{"formula": "Ba2Ge5Pd2Si", "sg": "No. 38", "xc": "PET-OMat-S (machine-learned potential)", "compression modulus [GPa]": 66}
{"formula": "Al2As2GaInSb2", "sg": "No. 6", "case": "+1.5% isotropic strain within the (010) plane", "xc": "HISS+SOC", "volume [Å³/atom]": 27}
{"formula": "AgPtSbZn", "sg": "No. 216", "xc": "DFT-PBEsol", "volume [Å³/atom]": 17}
{"formula": "Al3RhTi2", "sg": "No. 156", "xc": "DFT-PBEsol", "density of states within about 0.2 eV of the Fermi energy [states/eV per atom]": 0.603, "Hill shear modulus [GPa]": 44.25, "VRH-averaged elastic modulus E [GPa]": 118.1, "elastic constant C11 [GPa]": 174.3, "elastic constant C12 [GPa]": 99.54, "elastic constant C13 [GPa]": 64.05}